Computed values

When La8RhZn2 (C2/m) is calculated with r²SCAN, the mean Bader charge (La) is 0.67 e, the mean Bader charge (Rh) is -2.16 e and the mean Bader charge (Zn) is -1.60 e.
When AlAs3Sr3 (Cmce) is calculated with r2SCAN+rVV10, the mean Bader charge (Sr) is 1.43 e, the mean Bader charge (Al) is 1.93 e and the mean Bader charge (As) is -2.07 e.
When CuNaO3Sn (Pnma) is calculated with r²SCAN, the mean Bader charge (Na) is 0.88 e, the mean Bader charge (Cu) is 0.53 e, the mean Bader charge (Sn) is 2.50 e and the mean Bader charge (O) is -1.30 e.
When Ag4SbSn (P4mm) is calculated with r²SCAN, the mean Bader charge (Ag) is -0.08 e, the mean Bader charge (Sn) is 0.30 e and the mean Bader charge (Sb) is 0.01 e.
When CoNaNbS3 (P21/m) is calculated with r²SCAN, the mean Bader charge (Na) is 0.88 e, the mean Bader charge (Co) is 0.45 e, the mean Bader charge (Nb) is 1.81 e and the mean Bader charge (S) is -1.04 e.
When IrSc4Zn (F-43m) is calculated with r²SCAN, the mean Bader charge (Sc) is 1.21 e, the mean Bader charge (Ir) is -2.96 e and the mean Bader charge (Zn) is -1.64 e.
We ran r²SCAN on Ir3Ru2 (P21/m) and found that its mean Bader charge (Ru) is 0.23 e and its mean Bader charge (Ir) is -0.15 e.
When C7H9LiO9S (P-1) is calculated with r2SCAN+rVV10, the mean Bader charge (Li) is 0.91 e, the mean Bader charge (H) is 0.52 e, the mean Bader charge (C) is 0.39 e, the mean Bader charge (O) is -1.30 e and the mean Bader charge (S) is 3.41 e.
We ran r²SCAN on Mg2RhSc2 (I4/mmm) and found that its mean Bader charge (Sc) is 1.34 e, its mean Bader charge (Mg) is -0.23 e and its mean Bader charge (Rh) is -2.22 e.
We ran r2SCAN+U on NiO8P2Pb2 (P21/c) and found that its mean Bader charge (Pb) is 1.52 e, its mean Bader charge (Ni) is 1.41 e, its mean Bader charge (P) is 3.86 e and its mean Bader charge (O) is -1.52 e.
When AgBaS3Yb (C2/m) is calculated with r²SCAN, the mean Bader charge (Ag) is 0.44 e, the mean Bader charge (Ba) is 1.47 e, the mean Bader charge (Yb) is 1.83 e and the mean Bader charge (S) is -1.25 e.
We ran r2SCAN+rVV10 on CdCs3I4NO3 (Pnma) and found that its mean Bader charge (Cs) is 0.86 e, its mean Bader charge (Cd) is 0.79 e, its mean Bader charge (N) is 0.88 e, its mean Bader charge (I) is -0.61 e and its mean Bader charge (O) is -0.60 e.
We ran r²SCAN on Ag2BiLa5 (I4/mcm) and found that its mean Bader charge (La) is 0.99 e, its mean Bader charge (Ag) is -1.58 e and its mean Bader charge (Bi) is -1.79 e.
We ran r2SCAN+rVV10 on CoFrS2 (Immm) and found that its mean Bader charge (Fr) is 0.84 e, its mean Bader charge (Co) is 0.84 e and its mean Bader charge (S) is -0.84 e.
When Pd8PtGe2 (C2/m) is calculated with r²SCAN, the mean Bader charge (Pd) is -0.11 e, the mean Bader charge (Pt) is -0.29 e and the mean Bader charge (Ge) is 0.58 e.
When As12Co4Sr (Im-3) is calculated with r²SCAN, the mean Bader charge (Sr) is 1.41 e, the mean Bader charge (Co) is 0.14 e and the mean Bader charge (As) is -0.16 e.
We ran r2SCAN+rVV10 on Tl3LaSc2Te6 (C2/m) and found that its mean Bader charge (Tl) is 0.49 e, its mean Bader charge (La) is 1.71 e, its mean Bader charge (Sc) is 1.70 e and its mean Bader charge (Te) is -1.09 e.
When BiCa2InN (P4/mmm) is calculated with r²SCAN, the mean Bader charge (Ca) is 1.41 e, the mean Bader charge (In) is 0.47 e, the mean Bader charge (Bi) is -1.56 e and the mean Bader charge (N) is -1.73 e.
When Y2ScNi2 (C2/m) is calculated with r²SCAN, the mean Bader charge (Y) is 1.34 e, the mean Bader charge (Sc) is 1.24 e and the mean Bader charge (Ni) is -1.96 e.
We ran r²SCAN on Hf5Ge2Sb2 (Cmce) and found that its mean Bader charge (Hf) is 1.30 e, its mean Bader charge (Ge) is -1.67 e and its mean Bader charge (Sb) is -1.58 e.
When Ba3Ir4Zn2 (C2/m) is calculated with r²SCAN, the mean Bader charge (Ba) is 1.20 e, the mean Bader charge (Ir) is -0.98 e and the mean Bader charge (Zn) is 0.16 e.
When GaIrMnTi (I-4m2) is calculated with r²SCAN, the mean Bader charge (Ti) is 1.38 e, the mean Bader charge (Mn) is 0.41 e, the mean Bader charge (Ir) is -1.88 e and the mean Bader charge (Ga) is 0.09 e.
We ran r²SCAN on Ge4PdPt (Pnc2) and found that its mean Bader charge (Pd) is -0.49 e, its mean Bader charge (Pt) is -0.87 e and its mean Bader charge (Ge) is 0.34 e.
We ran r²SCAN on Na8P4Ti (Fd-3m) and found that its mean Bader charge (Na) is 0.80 e, its mean Bader charge (Ti) is 1.48 e and its mean Bader charge (P) is -1.97 e.
We ran r2SCAN+rVV10 on Cl11NRe2S2 (C2/c) and found that its mean Bader charge (Re) is 1.73 e, its mean Bader charge (N) is -1.53 e, its mean Bader charge (S) is 1.31 e and its mean Bader charge (Cl) is -0.41 e.
We ran r²SCAN on UTc2Cu (P4/mmm) and found that its mean Bader charge (U) is 0.90 e, its mean Bader charge (Tc) is -0.29 e and its mean Bader charge (Cu) is -0.33 e.
When Ca4O6Ru (R-3c) is calculated with r²SCAN, the mean Bader charge (Ca) is 1.56 e, the mean Bader charge (Ru) is 1.71 e and the mean Bader charge (O) is -1.32 e.
When AuSn5Se4 (I4/mmm) is calculated with r2SCAN+rVV10, the mean Bader charge (Au) is -0.79 e, the mean Bader charge (Sn) is 0.88 e and the mean Bader charge (Se) is -0.90 e.
We ran r2SCAN+rVV10 on MgTe8Zr4 (C2/m) and found that its mean Bader charge (Mg) is 1.64 e, its mean Bader charge (Zr) is 1.70 e and its mean Bader charge (Te) is -1.05 e.
When AgRh4Sn3Sr2 (P-4m2) is calculated with r²SCAN, the mean Bader charge (Sr) is 1.42 e, the mean Bader charge (Rh) is -0.84 e, the mean Bader charge (Ag) is -0.21 e and the mean Bader charge (Sn) is 0.25 e.
When GeLa4NSi (Cmcm) is calculated with r²SCAN, the mean Bader charge (La) is 1.46 e, the mean Bader charge (Ge) is -2.01 e, the mean Bader charge (Si) is -2.03 e and the mean Bader charge (N) is -1.79 e.
We ran r²SCAN on KNdO8W2 (C2/m) and found that its mean Bader charge (K) is 0.88 e, its mean Bader charge (Nd) is 2.35 e, its mean Bader charge (W) is 3.07 e and its mean Bader charge (O) is -1.17 e.